ordered Zr0.5Ti0.5Te2, 2D sheet, both in-plane lattice constants changed by +1.5%
functional: PBEsol
mean NN distance: 2.790 Å
z_max − z_min of the atomic positions: 3.566 Å
shortest Te nearest-neighbour distance: 2.775 Å
d_max from Te to its first coordination shell: 2.867 Å

anatase-type SnO2 [I41/amd], on the lattice of ZrO2
functional: HSE06
theoretical minimum direct energy gap: 3.260 eV
experimental value: unstrained SnO2 (P42/mnm): band gap 3.6 eV (0 K)

In5GaAlN7 [No. 160]
functional: PBE
ΔEf: -0.1 eV per atom

NbSeTe [No. 156], biaxial ε∥ = +2.25%, (0001) plane
functional: LDA
remark: doubtful
DOS within ~0.4 eV of EF: 0.761 states/eV per atom

Ti2GeO6 [No. 21], ε_[100] = +1.2%, uniaxial
functional: PBEsol
wavenumber of the lowest-lying optical phonon at the Brillouin zone centre (negative if imaginary): -33.71 cm⁻¹
direction-averaged optical dielectric constant: 3.235
long-wavelength index of refraction (isotropic average): 1.799

cubic SrTiO3, under biaxial strain of +2.4% in the (110) plane, other dimensions fixed
functional: PBEsol
mean NN distance: 2.133 Å
shortest O nearest-neighbour distance: 1.971 Å
d_max from O to its first coordination shell: 1.995 Å

LaGeNO2 [No. 51]
functional: PBE
atomic volume: 12 Å^3/atom

WMo3O12 [Pm]
functional: PBE
theoretical minimum direct energy gap: 2.223 eV

Pt3CoGeSi3 [No. 6], under 16 GPa pressure
functional: rev-vdW-DF2
theoretical band gap: 0.0 eV

LuInO3 [No. 167]
functional: r2SCAN
crystal density: 8.113 g/cm^3
mean NN distance: 2.064 Å
lattice parameter a: 5.688 Å
c lattice constant: 14.81 Å
mean bond length between the Lu site and its 6 nearest neighbours: 2.210 Å
experimental value: LuInO3 (P63cm): density 8.3 g/cm³

2H-AlN, biaxial ε∥ = -1%, (10-10) plane
functional: PBE
hole effective mass (harmonic mean over directions): 0.664 m_e
strain energy: 2.721 meV atom⁻¹
average in-plane stress (σxx + σyy)/2 (tensile > 0): -4.020 GPa

Zr2CSn MAX phase, biaxial ε∥ = +0.75%, (0001) plane
functional: r2SCAN
atomic volume: 18 Å^3/atom

Li4NbCu3O8 [No. 12]
functional: revPBE
DOS within ~0.4 eV of EF: 0.531 states/eV per atom
largest single-site spin moment (m_max): 0.001 μB

HfSeTe, sheet, +3% biaxial strain in its plane
functional: PW91
remark: doubtful: the gap is so narrow that the bands may be crossed or inverted
theoretical band gap: 0.1 eV

ordered Hf0.25Zr0.75S2 [No. 121]
functional: SevenNet-0+D3(BJ) (machine-learned potential)
c44: 5.20 GPa

MoN [No. 194]
functional: MS2
DOS within ~0.2 eV of EF: 0.351 states/eV per atom